Computed values

| Crystal | Case | Method | Remark | Result |
|---|---|---|---|---|
| clean Si(001)-2×1 | reaction GeH3C4H9(g) → GeH2C4H9* + H* (dissociative adsorption) at neighbouring atoms of two dimers in one row (bare Si and bare Si), 2.36 nm² cell | HSE06-D3(BJ)//r2SCAN+rVV10 | r2SCAN+rVV10 missed its lab check on barriers; a state with two lone dangling bonds may have a lower, spin-polarized form | activation energy from the adsorbed state 0.47 eV; transition state energy ETS referenced to the non-interacting reactants -0.51 eV; ΔE‡_rev 2.01 eV; overall energy barrier (largest rise from any state to a subsequent one) 0.47 eV |
| a-HfAl2O5 | reaction Al-O + H2 → Al-H + H-O of one molecule with one Al-O bond, one scissile bond of 1.73 Å chosen for a low-energy product, 4 O around the attacked Al, 3 Al around the leaving O at 116° and 125° to the scissile bond | rev-vdW-DF2 on r2SCAN+rVV10 geometries | the same calculation in r2SCAN+rVV10 missed its lab check on reaction energies; a learned potential made the glass; other bonds change too; the search is unsure in glasses with a metal; the attacked bond doesn't fully break | E(product) − E(empty glass) − E(free molecule) 0.74 eV |
| cubic dysprosia | Co-on-Dy substitution, at the 8a Wyckoff position with 6 O nearest neighbours, average distance 2.28 Å | DFT-HSE06 | - | r_min(Co–O), charge state q = +2 1.92 Å; distance of the Co atom from the lattice site, charge +2 0.00 Å; r_min(Co–O), charge state q = +1 1.96 Å; distance of the Co atom from the lattice site, charge +1 0.00 Å; r_min(Co–O), charge state q = 0 2.00 Å; distance of the Co atom from the lattice site, charge 0 0.00 Å |
| clean Cu(110) single-crystal surface | ordered monolayer of the phosphonic acid C8H19O3P (R-PO(OH)2 → RPO3H* + ½ H2, R = octyl), coverage 3.72 molecules nm⁻², 1 per surface cell | BEEF-vdW on rev-vdW-DF2 geometries | not checked against measurements | work function of the unfunctionalized surface 4.66 eV |
| uncovered (110) face of molybdenum | band of the symmetric C-H stretch of CH3 bonded to three Mo (one mode per cell) at the reacting site after the step AlMe3 → AlMe2* + Me*, simulation cell of 1.1 nm² | r2SCAN+rVV10 | not checked against measurements; the product may have lower forms | IR intensity per cell from the dynamic dipole normal to the surface 0.3 km/mol |
| oxygen vacancy in amorphous Ga–Zn–O (Ga:Zn = 1:5) | simulation cell of 150 atoms, sample ID 7 | DFT-HSE06 | a learned potential made the glass; not checked against measurements; the RPA puts such levels lower in energy | defect level +2/0 below EC (positive = below the CBM), with each charge state at its minimum-energy site -0.15 eV |
| CH3CH2C* dissociation to CH3CHC* + H* at the (100) surface of iridium | - | harmonic transition-state theory on optB88-vdW//rev-vdW-DF2 | the same calculation in rev-vdW-DF2 missed its lab check on barriers | lg(k_fwd/s⁻¹) at 200 °C 6.1; lg(k_fwd/s⁻¹) at 300 °C 7.3; lg(k_fwd/s⁻¹) at 400 °C 8.1; log10 of the site-normalized backward rate constant in s⁻¹ at unit coverages, 300 °C 6.7 |
| the aqueous equilibrium [Y(H3SiO4)(H2O)7]²⁺ ⇌ [Y(H3SiO4)(OH)(H2O)6]⁺ + H⁺ | ligand, in any protonation state: silicate | ωB97M-V/SMD//B3LYP-D4 with 12 explicit outer waters | this method missed its lab check; the method's mean absolute error on like measurements is 1.6 log units | negative base-10 logarithm of the acid dissociation constant at 25 °C 7.2; standard free energy of reaction (ΔG°_r, 25 °C) 41.0 kJ/mol |